With r2SCAN on HSE06 geometries, we obtain for B on C's site next to Cl on C's site in 4H-SiC [P63mc] (4H polytype, charge +1, spin 1/2, on the hexagonal site of C and the quasi-cubic site of C, about Cs symmetry, nucleus: Cl with 4 Si at 2.24 to 2.49 Å, part of the defect, 2.49 Å from the atom with the most spin) (remark: the isotropic part lacks core polarization; in a test radical the isotropic part was over 25% off the all-electron value) an isotropic ³⁵Cl hyperfine coupling a of 48.0 MHz and an axial ³⁵Cl hyperfine coupling b (A∥ = a + 2b) of 1.33 MHz.
Calculations on the reaction CHCHCH* → C2H2* + CH* on Co(0001) with r2SCAN+rVV10//rev-vdW-DF2 (remark: not checked against measurements) yield a reaction energy (each species adsorbed separately) of -0.07 eV.
Calculations on Ti_Y in cubic yttrium oxide (on the Y site with 6 O neighbours at a mean 2.28 Å, net spin 1 μB at charge 0 and 2 μB at charge -1) with DFT (r2SCAN) (remark: such values missed their lab check) yield a relaxation energy (charge 0, from the geometry of charge -1) of 1.08 eV, a Huang Rhys factor (charge 0, from the geometry of charge -1) of 18, an effective phonon energy (charge 0, along the 0/-1 configuration coordinate) of 56 meV and an effective phonon energy (charge -1, along the 0/-1 configuration coordinate) of 47 meV.
Calculations on H loss from adsorbed Si3H8 to give SiH3SiH2SiH2* and H* on the Co/Si termination of CoSi(100) after preadsorption of 3.4 CH2CHCH2/nm² (1.17 nm² cell) with harmonic transition-state theory on RPBE//rev-vdW-DF2 (remark: the layer rearranges into a higher form than its reference, and a lower one may exist; it may split as it lands; the reactant is unbound in this method, so this means little) yield a log10 of the forward rate constant in s⁻¹ (200 °C) of 10.8, a log10 of the forward rate constant in s⁻¹ (300 °C) of 11.0 and a log10 of the forward rate constant in s⁻¹ (400 °C) of 11.1.
With r2SCAN+rVV10, we obtain for the band of the O-H stretch of weakly hydrogen-bonded OH bonded to Si (3 modes per cell) at the reacting site before the step La-O-H* + HfCl4 → La-O-HfCl3* + HCl (earlier: LaCp3 binds at O-H and loses Cp as CpH, then H2O replaces the grafted group's Cp with OH, releasing CpH (twice)) on α-cristobalite SiO2(101) with 4.9 single silanols per nm² (1.6 nm² cell) (remark: not checked against measurements; other bonds also changed, which the equation doesn't show) an infrared intensity (per cell, field normal to the surface) of 36 km/mol.
With RPBE, we obtain for a lone Pt adatom on 1.5% biaxially compressed Cu(100) (remark: not checked against measurements) a hopping diffusion barrier in the easiest direction of 0.868 eV and a barrier for exchange with a surface atom of 0.854 eV.
With r2SCAN on HSE06 geometries, we obtain for the Y_Zr–Ga_Hf pair in ordered Hf0.5Zr0.5O2 [Pc] (polar orthorhombic phase, Hf and Zr in alternate (001) planes, charge -1, spin 1/2, about C1 symmetry) (remark: this charge is never the stable one) a net spin on all the Ga atoms of -0.01 electrons, a net spin on all the Hf atoms of -0.01 electrons, a net spin on all the O atoms of 1.03 electrons, a net spin on all the Y atoms of 0.00 electrons and a net spin on all the Zr atoms of -0.01 electrons.
With rev-vdW-DF2, we obtain for the band of the symmetric Mo-F stretch of F bonded to Mo (one mode per cell) at the reacting site after the step MoF6 → MoF5* + F* on Ir(111) (clean) (1.0 nm² cell) (remark: not checked against measurements; the product may have lower forms) an infrared intensity (per cell, field normal to the surface) of 83 km/mol.
With r2SCAN+rVV10, we obtain for a surface W atom (bonded to 10 W, and to N of the adsorbate; 0.2 Å above the adsorbate-free surface's top heavy atom; one of 3 alike) beside intact adsorbed SiH(NMe2)3 on bare W(110) (coverage 0.88 per nm²) (remark: at best metastable, as a reacted form is lower) a shortest bond length W-W of 2.74 Å, a longest bond length W-W of 3.21 Å and a bond length W-N (to the adsorbate) of 2.27 Å.
Calculations on an O vacancy with added H near the interface of amorphous Al2O3 on β-Ga2O3(-201) (3.1 Å into the amorphous Al2O3 from interface 1) with hybrid DFT (HSE06) (remark: one site in one model; a metastable level; the passivant doesn't stay bonded at the defect; this method missed its lab check) yield a transition level above valence band of β-Ga2O3 (+2/+1) of 1.61 eV.
With PBEsol on r2SCAN geometries, we obtain for Au interstitial in a-Ni55W45 (relaxed from the largest voids, mean over sites) (remark: not checked against measurements; a learned potential made the glass; other atoms move most in some hops) a solution energy at the easiest hop's saddle (against bulk Au) of 2.92 eV.
Calculations on a Si atom (bonded to 3 Cl and Si) of intact adsorbed Si2Cl6 on Si3N4(0001) (β phase, OH: 6.0 nm⁻², NH: 6.0 nm⁻²) (coverage 0.67 per nm²) with PBEsol ΔSCF on r2SCAN+rVV10 geometries (remark: its lab check passed, but had no case like this; the surface is metastable, as it has a lower form; partly dissociated, with a bond stretched by over 18%; a bond of the surface opens) yield a core-level Si 2p3/2 binding energy (from the vacuum level of the adsorbate-free surface, calibrated to one measured line) of 107.97 eV and a core-level Si 2p3/2 binding-energy shift (relative to the substrate's own line) of 1.04 eV.